Relaxed structures from a DFT study of a C vacancy near the interface of SiO2 on 4H-SiC(1-100)

They can include metastable forms and reference structures, such as a clean host or a free molecule. Learned potentials proposed many of the starting structures, and made any amorphous part.

A periodic cell (C159H8O138Si224, charge +2), relaxed in HSE06:
529
Lattice="12.3112 10.0772 0 -12.3112 10.0772 0 -0.1149 0.7693 25.09" pbc="T T T"
C -7.742 7.179 0.143
Si -4.687 5.162 0.184
Si 4.534 5.271 0.184
C -4.55 7.07 0.183
C 4.664 7.176 0.194
H -9.297 10.025 0.171
H 3.045 10.014 0.191
Si -4.622 15.311 0.24
Si 4.522 15.342 0.182
C 1.412 17.218 0.241
Si 1.486 5.286 0.317
C 1.508 7.177 0.251
Si 1.47 15.329 0.338
Si -1.563 5.135 0.359
C -1.565 7.029 0.376
Si -1.564 15.222 0.406
C -1.646 17.108 0.418
O 7.671 7.028 0.581
Si -6.159 7.763 1.039
C -6.194 14.677 1.01
Si 3.026 2.781 1.114
C -3.163 4.526 1.129
Si -9.281 7.75 1.128
Si -6.209 12.758 1.124
Si 3.021 12.844 1.124
Si 6.1 12.755 1.15
C 6.072 14.642 1.051
Si -0.018 2.633 1.157
Si -3.141 2.682 1.232
C -0.007 4.521 1.173
C 3.045 4.673 1.189
Si -3.102 7.75 1.198
Si -0.028 7.752 1.196
Si 3.06 7.753 1.16
Si 6.105 7.755 1.218
C -9.291 9.617 1.191
C -6.162 9.647 1.152
C -3.131 9.65 1.18
C -0.082 9.632 1.203
C 3.046 9.618 1.215
C 6.181 9.611 1.198
C 9.16 9.614 1.2
Si -0.026 12.704 1.174
Si -3.14 12.766 1.237
C -3.154 14.646 1.168
C -0.02 14.6 1.196
C 3.028 14.739 1.191
Si -0.071 17.826 1.239
C -0.094 19.695 1.198
Si 9.179 7.755 1.278
C 1.527 2.077 2.025
Si -7.73 10.272 2.019
C -7.76 12.182 1.993
C 1.525 12.154 2.036
C 4.551 12.163 2.004
C -1.579 2.06 2.064
Si 10.713 10.248 2.115
Si -10.821 10.264 2.051
Si -4.659 10.257 2.087
Si -1.6 10.254 2.1
Si 1.493 10.259 2.055
Si 4.582 10.266 2.053
Si 7.656 10.265 2.134
C -4.688 12.162 2.067
C -1.583 12.158 2.077
C 7.628 12.151 2.088
C -6.173 7.109 2.838
Si -6.205 5.209 2.876
Si -3.136 5.203 2.917
Si 6.111 5.206 2.901
C -3.11 7.1 2.945
C -0.027 7.092 2.949
C 3.052 7.129 2.938
C 6.122 7.104 2.943
C 3.034 17.206 2.91
Si -0.03 5.191 2.951
Si 3.042 5.242 2.958
Si -3.128 15.282 2.971
Si -0.029 15.265 2.979
Si 3.039 15.317 2.958
C -3.121 17.18 2.989
C -0.039 17.166 2.972
Si -1.576 2.696 3.835
Si 1.509 2.7 3.816
C -4.673 4.589 3.801
C -1.587 4.582 3.811
C 1.51 4.588 3.842
C 4.585 4.588 3.804
Si -7.716 7.746 3.776
Si -4.656 7.728 3.807
Si -1.57 7.724 3.838
Si 1.503 7.739 3.838
Si 4.574 7.748 3.841
C -10.821 9.628 3.823
C -7.727 9.636 3.796
C -4.653 9.618 3.84
C 1.494 9.627 3.829
C 4.588 9.634 3.827
Si -7.746 12.775 3.798
Si -4.668 12.77 3.838
Si -1.577 12.769 3.847
Si 1.509 12.773 3.825
Si 4.566 12.78 3.805
Si 7.646 12.781 3.846
C -4.671 14.663 3.816
C -1.584 14.66 3.837
C 4.581 14.67 3.803
Si 1.508 17.819 3.841
Si 7.651 7.736 3.874
C -1.583 9.615 3.853
C 7.662 9.618 3.876
C 10.729 9.614 3.866
C 1.509 14.664 3.851
Si -1.569 17.808 3.875
Si -0.034 0.182 4.733
C -0.035 2.076 4.705
Si -3.117 10.25 4.735
Si -9.27 10.255 4.701
Si -6.196 10.256 4.707
Si -0.04 10.253 4.728
Si 3.036 10.258 4.715
Si 6.114 10.263 4.734
C -6.208 12.15 4.688
C -3.12 12.149 4.717
C -9.273 12.15 4.694
C -0.035 12.152 4.71
C 3.039 12.152 4.702
C 6.105 12.153 4.697
C 9.197 12.152 4.72
Si 9.2 10.259 4.757
Si -4.658 5.223 5.587
Si -1.58 5.219 5.596
Si 1.5 5.22 5.621
Si 4.583 5.219 5.594
C -7.721 7.119 5.561
C -4.652 7.114 5.582
C -1.572 7.11 5.607
C 1.505 7.114 5.614
C 4.585 7.115 5.603
C 7.662 7.11 5.623
Si -4.659 15.295 5.609
Si -1.577 15.295 5.62
Si 1.503 15.298 5.629
Si 4.583 15.3 5.585
C -1.573 17.186 5.629
C 1.506 17.192 5.613
Si -0.042 2.704 6.484
C -3.113 4.592 6.478
C -0.049 4.592 6.494
C 3.046 4.589 6.492
Si -6.185 7.741 6.47
Si -3.111 7.738 6.489
Si -0.04 7.737 6.507
Si 3.045 7.737 6.502
Si 6.123 7.742 6.5
C -9.271 9.626 6.475
C -6.188 9.627 6.474
C -3.105 9.627 6.5
C -0.038 9.625 6.498
C 3.038 9.626 6.487
C 6.124 9.628 6.494
C 9.209 9.628 6.516
Si -9.276 12.776 6.471
Si -6.195 12.773 6.462
Si -3.109 12.775 6.497
Si -0.041 12.778 6.489
Si 3.037 12.779 6.477
Si 6.117 12.78 6.467
Si 9.205 12.782 6.498
C -6.199 14.662 6.469
C -3.112 14.665 6.489
C -0.045 14.668 6.504
C 3.049 14.669 6.495
C 6.114 14.666 6.462
Si -3.108 17.818 6.517
Si -0.034 17.816 6.516
Si 3.055 17.815 6.485
C -0.036 19.704 6.5
C -7.731 12.15 7.321
C -4.655 12.152 7.348
C 4.581 12.151 7.328
C -1.566 2.086 7.396
C 1.49 2.075 7.352
Si -10.809 10.259 7.378
Si -7.729 10.255 7.353
Si -4.647 10.258 7.369
Si -1.567 10.261 7.398
Si 1.498 10.259 7.381
Si 4.579 10.257 7.366
Si 7.666 10.263 7.383
Si 10.748 10.265 7.406
C -1.567 12.161 7.394
C 1.49 12.153 7.356
C 7.658 12.155 7.352
C -6.173 7.115 8.237
Si -6.195 15.298 8.241
Si 6.117 15.3 8.233
Si -3.107 5.227 8.262
Si -0.056 5.223 8.281
Si 3.048 5.219 8.284
C -3.106 7.12 8.263
C -0.044 7.116 8.287
C 3.055 7.113 8.278
C 6.139 7.112 8.258
Si -3.106 15.302 8.273
Si -0.053 15.3 8.29
Si 3.051 15.298 8.285
C -3.103 17.195 8.281
C -0.041 17.193 8.293
C 3.059 17.192 8.268
Si 1.481 2.695 9.124
C -4.66 4.595 9.091
C 1.483 4.585 9.143
Si -7.692 7.73 9.142
Si -4.641 7.747 9.149
C -7.72 9.613 9.115
C -4.635 9.631 9.137
C 4.59 9.613 9.127
C 7.678 9.632 9.148
Si -7.724 12.779 9.077
Si -4.652 12.781 9.118
Si 1.482 12.773 9.128
Si 4.588 12.78 9.082
Si 7.66 12.785 9.122
C -4.66 14.669 9.094
C 1.486 14.663 9.148
Si -1.563 2.713 9.188
C -1.589 4.605 9.207
C 4.602 4.591 9.165
Si -1.587 7.747 9.184
Si 1.507 7.741 9.155
Si 4.615 7.73 9.153
Si 7.671 7.747 9.163
C -10.814 9.628 9.154
C -1.557 9.636 9.174
C 1.496 9.627 9.155
C 10.755 9.637 9.18
Si -1.562 12.787 9.187
C -1.586 14.68 9.212
C 4.604 14.669 9.164
Si -1.583 17.825 9.195
Si 1.511 17.819 9.156
C -9.265 12.121 9.904
C -6.206 12.145 9.946
C 3.046 12.121 9.907
Si -9.254 10.225 10.006
Si 3.053 10.225 10.014
Si -6.186 10.263 9.985
Si -3.098 10.272 10.041
Si 6.125 10.264 9.995
C 6.107 12.147 9.952
C -3.119 12.154 10.011
C 9.192 12.158 10.017
C -0.017 2.098 10.106
Si -0.024 10.271 10.088
Si 9.214 10.276 10.05
C -0.018 12.175 10.106
Si -0.024 20.348 10.089
Si -4.667 5.236 10.839
Si -4.664 15.311 10.841
Si 1.479 5.236 10.911
C -7.647 7.114 10.926
C -4.634 7.135 10.932
C 1.517 7.126 10.925
C 4.663 7.112 10.934
C 7.679 7.133 10.941
Si 1.48 15.311 10.917
C 1.517 17.202 10.93
Si 4.646 5.218 10.979
Si -1.598 5.26 11.015
C -1.604 7.153 10.991
Si -1.595 15.333 11.02
Si 4.646 15.297 10.976
C -1.602 17.228 10.997
Si -9.279 12.776 11.602
Si 3.031 12.773 11.604
C 3.03 4.587 11.733
C -6.174 9.68 11.749
Si -6.245 12.753 11.698
Si 6.067 12.757 11.704
C 3.031 14.663 11.734
C -3.196 4.569 11.777
Si 3.106 7.695 11.775
Si -6.137 7.808 11.83
Si -0.029 7.77 11.797
Si 6.173 7.806 11.834
C -9.238 9.568 11.786
C 3.072 9.566 11.795
C -3.091 9.697 11.829
C 6.139 9.68 11.758
C 9.221 9.7 11.839
Si -3.102 12.762 11.782
Si 9.206 12.768 11.789
C -6.105 14.625 11.845
C -3.191 14.64 11.773
C 6.204 14.63 11.846
Si -0.03 17.84 11.809
Si 3.11 17.773 11.77
Si -0.012 2.757 11.924
C -0.048 4.654 11.919
Si -3.142 7.822 11.874
C -0.014 9.631 11.884
Si -0.012 12.827 11.927
C -0.046 14.725 11.926
Si -3.139 17.899 11.877
C -0.019 19.705 11.886
Si -7.719 10.281 12.638
Si 4.592 10.281 12.644
C -7.796 12.169 12.572
C -4.708 12.201 12.617
C 4.515 12.169 12.57
C 7.601 12.207 12.631
C -1.577 2.094 12.707
C 1.616 2.051 12.652
Si -10.739 10.222 12.688
Si 1.575 10.217 12.709
Si -4.664 10.338 12.655
Si 7.646 10.34 12.667
C 1.617 12.124 12.66
C -1.579 12.164 12.707
Si -1.549 10.292 12.785
Si 10.762 10.301 12.79
O -3.622 4.954 13.126
O -3.614 15.019 13.125
O 3.27 6.923 13.228
O 3.28 17.002 13.223
O -0.052 7.12 13.297
O -0.07 17.181 13.308
Si 2.984 5.331 13.44
Si 2.99 15.411 13.438
O -5.927 7.522 13.461
O 6.382 7.511 13.462
O -3.348 7.58 13.506
Si -5.152 14.518 13.503
Si 7.15 14.537 13.511
O -3.343 17.65 13.507
Si 0.086 5.527 13.597
Si 0.086 15.587 13.61
H -1.645 2.484 13.731
H -1.653 12.555 13.73
O 2.132 2.521 13.931
O 2.133 12.608 13.934
O -4.995 12.908 13.857
O 7.308 12.925 13.866
H -7.679 9.832 14.043
H 4.635 9.835 14.05
Si -8.539 12.855 14.108
Si 3.775 12.859 14.104
O 1.559 5.237 14.179
O -10.57 9.711 14.218
O -4.704 9.748 14.173
O 1.761 9.709 14.243
O 7.607 9.736 14.182
O 1.567 15.324 14.183
O 4.005 4.402 14.305
Si -4.657 8.124 14.334
Si 7.653 8.111 14.329
O 4.01 14.483 14.303
O -1.477 9.826 14.355
O 10.826 9.858 14.37
O -5.676 5.147 14.846
O -0.933 5.168 14.79
O -5.658 15.191 14.843
O -0.911 15.179 14.812
O -8.082 12.164 15.469
O 4.245 12.161 15.455
Si 1.787 8.997 15.696
Si 1.765 19.089 15.669
O 2.8 7.722 15.811
O 2.782 17.82 15.777
O 7.659 7.847 15.927
O -4.657 7.883 15.937
Si -1.107 9.43 15.884
Si -1.123 19.527 15.896
O 0.252 8.542 15.976
O 0.236 18.639 15.974
O -1.232 3.133 16.34
Si -0.949 4.728 16.339
O 5.119 6.412 16.444
Si -0.941 14.786 16.376
Si -6.17 15.235 16.367
Si 6.126 15.262 16.376
O -7.244 6.413 16.502
O -1.277 13.208 16.478
O -2.345 8.725 16.614
O -2.349 18.789 16.616
Si 4.049 7.534 16.844
O -10.021 10.111 16.753
O 2.325 10.078 16.797
O -0.772 10.727 16.765
O 11.503 10.728 16.822
Si -8.336 7.529 16.863
Si -8.084 12.925 16.895
Si 4.252 12.92 16.881
O 5.531 13.873 16.947
O 2.983 3.868 17.045
O 4.688 9.039 17.042
O -6.793 13.867 16.96
O 2.998 13.93 17.033
O 0.476 4.956 17.115
O -2.154 5.464 17.102
O -7.695 9.024 17.128
O 0.495 15.02 17.134
O -2.128 15.572 17.121
O -4.859 5.308 17.239
Si -3.795 8.407 17.247
Si 8.509 8.378 17.231
O -4.838 15.34 17.229
Si -0.593 2.103 17.402
Si -0.582 12.128 17.456
O 0.958 2.454 17.688
Si -8.719 10.171 17.721
Si 3.674 10.155 17.707
O 0.971 12.509 17.681
Si 1.57 3.954 17.795
Si 1.588 13.999 17.784
O -8.121 11.664 17.919
O 4.239 11.662 17.9
Si -3.491 5.579 17.999
O -4.501 9.689 18.014
O 7.796 9.66 17.983
Si -3.483 15.638 17.996
O 3.433 7.125 18.293
O -3.618 7.184 18.332
O -3.632 17.243 18.332
O 3.229 17.212 18.269
O -1.292 2.338 18.838
O -1.219 12.215 18.931
O -3.412 4.437 19.163
O -9.125 9.634 19.207
O 3.388 9.622 19.213
O -3.397 14.491 19.161
O 1.888 4.368 19.325
O 1.917 14.385 19.324
Si -4.247 10.264 19.545
Si 8.071 10.283 19.482
Si -8.906 8.072 19.575
Si 3.511 8.055 19.614
O 9.655 9.873 19.586
O -2.678 9.852 19.664
O 7.938 11.929 19.748
O -4.365 11.935 19.86
O -0.363 18.349 20.047
O -7.405 7.834 20.087
O 4.98 7.798 20.267
O -0.508 8.246 20.318
Si 8.598 13.381 20.302
Si -0.972 2.303 20.42
Si -3.664 13.401 20.353
O 2.222 7.708 20.507
O -5.249 9.377 20.533
O 7.108 9.453 20.532
Si -0.966 12.256 20.523
Si -1.395 19.576 20.485
O 2.225 17.758 20.636
Si 1.284 4.424 20.817
Si -1.574 9.408 20.753
O 11.746 10.843 20.784
Si 1.289 14.408 20.798
O 0.462 15.837 20.886
Si 0.689 17.422 20.874
O 0.224 3.218 20.961
O 0.505 5.834 20.99
Si 0.723 7.435 21.039
O 0.271 13.183 20.983
O -2.361 2.814 21.067
Si -6.163 8.117 21.077
Si 6.288 8.167 21.143
O -0.728 10.759 21.084
O -2.311 12.933 21.103
O -5.354 6.726 21.281
O 7.328 6.918 21.306
O 7.813 14.28 21.439
O -4.301 14.43 21.515
O -2.079 19.009 21.826
O 2.482 4.194 21.922
O -2.555 8.95 21.944
O 2.463 14.276 21.928
Si -4.115 15.92 22.146
Si -4.494 5.663 22.171
O -2.521 16.48 22.191
O -3.05 6.42 22.37
O -6.907 8.362 22.494
O 0.215 17.849 22.504
O 0.671 7.938 22.564
O 5.668 8.361 22.636
Si -1.655 17.757 22.683
Si -2.903 7.887 23.072
O -9.51 8.835 23.105
O 2.998 8.92 23.157
Si 2.757 4.528 23.479
Si 2.742 14.594 23.489
Si -7.923 8.9 23.599
Si 4.535 8.911 23.646
O -11.672 10.201 23.633
O -4.998 5.465 23.713
Si 1.446 8.798 23.662
O 0.799 10.308 23.718
O -4.587 15.959 23.724
Si 1.286 18.793 23.667
O 4.109 5.438 23.76
O -7.428 10.467 23.756
O 4.954 10.489 23.777
O 4.088 15.496 23.761
O 1.471 5.431 23.904
O -4.29 8.236 23.903
O 7.637 10.837 23.894
O 10.459 10.94 23.898
O -4.695 10.974 23.869
O -1.828 10.952 23.911
O 1.451 15.516 23.901
H -1.623 5.489 24.039
O -1.641 8.112 24.067
H -1.589 15.642 24.065
O -1.764 18.316 24.158
Si -6.184 11.173 24.545
Si -0.371 1.014 24.573
O 2.863 3.279 24.553
Si -0.331 11.104 24.575
Si 6.174 11.151 24.589
Si 9.042 11.244 24.619
Si -3.263 11.282 24.607
O 2.841 13.347 24.561
O -6.373 12.791 24.735
O -0.092 2.616 24.768
O -0.104 12.726 24.78
O 5.996 12.756 24.774
O -3.257 12.912 24.82
O 9.019 12.856 24.832
